A neutral Ge vacancy (next to 3 C and 1 Si) in GeSi3C (Cm) (40-atom cell) was studied in HSE, where its average DOS within approximately ±0.4 eV of the Fermi level equals 0.128 states/eV per atom.